Simulation summary

## non-crystalline InGaZnO₄, O atom (bonded to 1 In, 1 Ga and 1 Zn; 3.21 Å from the defect) at an O vacancy holding one H (charge +1; as H on metal; the missing O was bonded to 2 Ga and 1 Zn; nearest metals Ga at 1.8 Å, Zn at 2.0 Å, Ga at 2.8 Å, Zn at 3.2 Å and In at 3.3 Å)
DFT (r2SCAN) results
remark: not checked against measurements; a learned potential made the glass; without the cell's charged background, about 0.2 eV higher per unit of positive charge; with the core hole its sign may differ
initial-state ΔBE(O 1s) vs. the O mean in the defect-free film: -0.25 eV
initial-state O 1s core-level binding energy shift relative to the same atom in the defect-free structure: 0.02 eV

## a-InZnO (In:Zn = 1:3), O atom (bonded to 1 In and 3 Zn; 3.13 Å from the defect) at an O vacancy (charge 0; the missing O was bonded to 2 In and 2 Zn; nearest metals Zn at 1.6 Å, Zn at 1.8 Å, In at 1.9 Å, In at 2.8 Å and Zn at 2.9 Å)
DFT (r2SCAN) results
remark: not checked against measurements; a learned potential made the glass; with the core hole its sign may differ
initial-state ΔBE(O 1s) vs. the O mean in the defect-free film: -0.11 eV
initial-state O 1s core-level binding energy shift relative to the same atom in the defect-free structure: 0.09 eV

## amorphous In-Ga-Zn oxide (In:Ga:Zn = 1:1:2), O atom (bonded to 1 In and 3 Zn; 3.74 Å from the defect) at interstitial H (charge +1; as a hydroxyl; nearest metals Zn at 2.3 Å, Zn at 2.5 Å, Ga at 2.5 Å, In at 2.9 Å and Ga at 3.0 Å)
DFT (r2SCAN) results
remark: not checked against measurements; a learned potential made the glass; without the cell's charged background, about 0.2 eV higher per unit of positive charge; with the core hole its sign may differ
initial-state ΔBE(O 1s) vs. the O mean in the defect-free film: 0.51 eV
initial-state O 1s core-level binding energy shift relative to the same atom in the defect-free structure: 0.50 eV

## a-InZnO (In:Zn = 5:1), O atom (bonded to 4 In; 2.89 Å from the defect) at an O vacancy holding two H (charge 0; as two H on metals; the missing O was bonded to 4 In and 1 Zn; nearest metals Zn at 1.7 Å, In at 2.4 Å, In at 2.6 Å, In at 2.7 Å and In at 2.7 Å)
DFT (r2SCAN) results
remark: not checked against measurements; a learned potential made the glass; with the core hole its sign may differ
initial-state ΔBE(O 1s) vs. the O mean in the defect-free film: 0.32 eV
initial-state O 1s core-level binding energy shift relative to the same atom in the defect-free structure: -0.01 eV